Calculated properties

- cyclo[C(CHC)CH(O)CCHCHCH] adsorbed on Ru(10-15): r²SCAN+rVV10//rev-vdW-DF2 (remark: the same calculation in rev-vdW-DF2 missed its lab check) formation energy (against CH4(g), H2O(g) and H2(g)) 8.17 eV
- dissociative electron attachment to gas-phase TaH₄ yielding H⁻ and TaH₃: B2GP-PLYP-D3(BJ)//ωB97X-D3(BJ) (remark: not checked against measurements) thermochemical threshold energy at 0 K 2.46 eV
- the reaction TaCp(CO)4* → TaCp(CO)3* + CO* on Si-terminated TaSi2(10-12): harmonic transition-state theory on RPBE//rev-vdW-DF2 (remark: the surface itself rearranges; no saddle, and the path may rise further) log10 of the backward rate constant in s⁻¹ (300 °C, per site at unit coverages) -8.3
- clean TiN(100), reaction [C4H7O]* + RuCp2 → C5H5* + [C4H7O]Ru(C5H5)* (RuCp2 = bis(cyclopentadienyl)ruthenium) at a full inhibitor layer of butanal (bound by butanal → C4H7O* + ½ H2; 5.6 per nm²), slab cell with a surface area of 1.78 nm²: optB88-vdW//r²SCAN+rVV10 (remark: not checked against measurements; from a constrained structure, not a true saddle) transition-state energy (relative to the separated reactants) 4.97 eV, activation barrier (from the adsorbed state) 5.74 eV
- additional In atom in F-doped silica glass (SiOF) with 7% F, charge state +2, EF at midgap, averaged over the lowest-energy site of each cell: r²SCAN+rVV10 on r²SCAN geometries (remark: not checked against measurements; the glass is a bond-switching model) solution energy (against bulk In) 3.56 eV, solution energy (against a free In atom) 0.92 eV
- amorphous In-Ga-Zn oxide (In:Ga:Zn = 4:2:3), O atom (neighbours Ga at 1.86 Å (which has 4 O), Ga at 1.90 Å (4 O), In at 2.18 Å (5 O); 2.46 Å from the defect) at an O vacancy (charge 0; the missing O was bonded to 3 In; nearest metals In at 1.6 Å, In at 2.0 Å, In at 2.2 Å, Ga at 3.0 Å and Zn at 3.2 Å), 1 eV broadening, energy scale calibrated to ZnO's measured peak: r²SCAN with half a core hole (remark: such values missed their lab check; a learned potential made the glass) onset of the O K-edge absorption (where the cross-section reaches 0.25 Mb) 531.85 eV, centroid of the O K-edge absorption (over 528 to 548 eV) 538.97 eV, peak energy of the O K-edge absorption (1st of 3 peaks) 536.1 eV, peak energy of the O K-edge absorption (2nd of 3 peaks) 537.8 eV, peak energy of the O K-edge absorption (3rd of 3 peaks) 547.1 eV
- amorphous In-Zn oxide (In:Zn = 1:3), O atom (bonded to 3 In and 1 Zn; 3.59 Å from the defect) at an O vacancy holding one H (charge +1; as H on metal; the missing O was bonded to 1 In and 3 Zn; nearest metals Zn at 1.9 Å, Zn at 2.0 Å, In at 2.3 Å, Zn at 2.4 Å and Zn at 3.1 Å): HSE06 on r²SCAN geometries (remark: such values missed their lab check; a learned potential made the glass) quadrupole coupling C_Q of ¹⁷O -1.23 MHz
- freestanding (100)-oriented tetragonal ZrO₂ (P42/nmc) thin film with a thickness of 8 cation layers, 3.6 x 3.6 x 5.2 Å reference cell for hkl, uncovered surfaces: HSE06 on r²SCAN+rVV10 geometries (remark: not checked against measurements) energy of the crystal that it was cut from relative to the bulk monoclinic (P21/c) phase 95.3 meV per cation
- the reaction MoCl4* → MoCl3* + Cl* on Mo(110) precovered with 10.7 NH per nm², 1.12 nm² cell: rev-vdW-DF2 Mo-Cl distance in the transition state (breaking bond) 3.00 Å, magnitude of the transition state's imaginary frequency (rigid slab) 73 cm-1, net Bader charge on the adsorbate in the transition state -1.08 e
- RuCp2 adsorbed on bare C54-TiSi2(001), adsorbed as the whole molecule, 0.64 per square nanometre: optB88-vdW (remark: partly dissociated, with a bond stretched by over 18%; the thin slab distorts; the surface is metastable, as it has a lower form) shortest bond from adsorbate Ru to surface Ti 2.84 Å
- cleavage of the WCl₃–Cl bond in gas-phase WCl₄: r²SCAN-D4//ωB97X-D3(BJ) (remark: not checked against measurements) bond dissociation energy at 0 K 4.02 eV
- bixbyite indium sesquioxide [Ia-3], sulfur substitutional on oxygen, charge +3, spin 1/2, about C1 symmetry, nucleus: In with 6 O at 2.11 to 2.22 Å, 4.84 Å from the atom with the most spin: r²SCAN on HSE06 geometries (remark: this charge is never the stable one) quadrupole coupling eQVzz/h of ¹¹⁵In -102 MHz, net spin on the atom (in its Voronoi cell) 0.001 electrons